Computed values

* the reaction Ru(EtCp)(dmpd)* → Ru(cyclo[C(CHCH3)CHCHCHCH])(dmpd)* + H* on Ru(0001) precovered with 7.5 O per nm², 1.59 nm² cell, dmpd: 2,4-dimethylpentadienyl: r2SCAN+rVV10//rev-vdW-DF2 (remark: the same calculation in rev-vdW-DF2 missed its lab check on clean surfaces' barriers; the barrier may be too high, as the path starts above the reactants' lowest state; any barrier to entering the layer is left out) energy of the transition state relative to the gas-phase reactant -0.78 eV